crystal, symmetry, method, result
BeCO3, "Cmc2_1, no. 36", HSE06, calculated band gap 6.05 eV
Ti4C3N, "Pm-3m, no. 221", r2SCAN, energy of formation -1.26 eV per atom